Calculated properties

Calculations on Pt2MnSc (P4/mmm) (transition: Néel) with r2SCAN linear response, Monte Carlo yield a Néel temperature from linear-response theory of 691 K.